Q: What does r2SCAN+D3(BJ) give for a neutral vacancy on the Sc sublattice in ordered Sc$_{0.5}$Al$_{0.5}$N (space group #47) (+1.6% biaxial strain in the (100) plane (cubic {110}), 64-atom supercell, referenced to the pure elements) (remark: doubtful: it includes the strain energy of another functional's geometry)?
A: The energy of formation is 9.84 eV.

Q: What does rVV10 give for a neutral Mo vacancy (site 1 of 2) in W2Mo2S7Te (space group P3m1) (36-atom cell, from the pure elements)?
A: The energy of formation is 5.47 eV.

Task: estimate the DFT (LDA) result for a neutral vacancy on the Mg sublattice (site 3 of 5) in Mg$_{5}$ZnCdSe$_{7}$ (space group #44) (28-atom cell, chemical potentials of the pure elements).
Answer: energy of formation 4.15 eV

Task: estimate the DFT-PBE result for a neutral Ta-on-V antisite in Ta2VB6 (space group R-3m) (36-atom cell, from the pure elements).
Answer: energy of formation 0.18 eV